First-principles data

| formula | space group | system | method | remark | vacancy–solute binding energy, positive for attraction [eV] |
|---|---|---|---|---|---|
| CHf | Fm-3m | vacancy-mediated magnesium diffusion, Hf-site substitutional–vacancy pair, vacancy also on the Hf site | PBEsol on r²SCAN geometries | not checked against measurements | 1.59 |
| AlNTi2 | P6_3/mmc | vacancy-mediated sodium diffusion, Al-site substitutional–vacancy pair, vacancy also on the Al site | optB86b-vdW on r²SCAN geometries | not checked against measurements | -0.05 |
| TiB2 | P6/mmm | Sn migration by the vacancy mechanism, on Ti's site, paired with a vacancy of Ti | DFT (r2SCAN) | not checked against measurements; may not be converged with the cell's size | 0.57 |
| IrO2 | P4_2/mnm | vacancy-mediated gold diffusion, Ir-site substitutional–vacancy pair, vacancy also on the Ir site | RPBE on r²SCAN geometries | not checked against measurements; a structure wasn't relaxed in its final electronic state | 0.09 |
| B2Ta | P6/mmm | vacancy-mediated zinc diffusion, Ta-site substitutional–vacancy pair, vacancy also on the Ta site | RPBE on r²SCAN geometries | not checked against measurements | 0.04 |
| AlCV2 | P6_3/mmc | vacancy-mediated tungsten diffusion, Al-site substitutional–vacancy pair, vacancy also on the Al site | DFT (r2SCAN) | not checked against measurements | -0.01 |
| Al2Au | Fm-3m | vacancy-mediated vanadium diffusion, Al-site substitutional–vacancy pair, vacancy also on the Al site | RPBE on r²SCAN geometries | not checked against measurements | 0.44 |
| NV | P-6m2 | vacancy-mediated platinum diffusion, N-site substitutional–vacancy pair, vacancy also on the N site | DFT (r2SCAN) | not checked against measurements; may not be converged with the cell's size | 1.30 |
| MoSi2 | I4/mmm | vacancy-mediated manganese diffusion, Mo-site substitutional–vacancy pair, vacancy also on the Mo site | PBEsol on r²SCAN geometries | not checked against measurements; may not be converged with the cell's size | 0.14 |
| Ni2Si | Pnma | vacancy-mediated tin diffusion, Ni-substitutional, in a pair with V_Ni, axes chosen so that c > a > b | RPBE on r²SCAN geometries | not checked against measurements | 0.46 |
| NZr | Fm-3m | vacancy-mediated iridium diffusion, Zr-site substitutional–vacancy pair, vacancy also on the Zr site | DFT (r2SCAN) | not checked against measurements | 0.08 |
| AlCTa2 | P6_3/mmc | vacancy-mediated zinc diffusion, Al-site substitutional–vacancy pair, vacancy also on the Al site | optB86b-vdW on r²SCAN geometries | not checked against measurements | -0.05 |